DFT results

| crystal | symmetry | theory | energy of formation [eV per atom] |
|---|---|---|---|
| CsCo2O6 | Fd-3m, cubic | r²SCAN | -0.85 |
| RuSeS | Pmn21, orthorhombic | r²SCAN | -0.57 |
| K3Fe2O3(PO4) | P1, triclinic | PBE | -1.86 |
| Zr4PtSi4 | Amm2, orthorhombic | r²SCAN | -1.06 |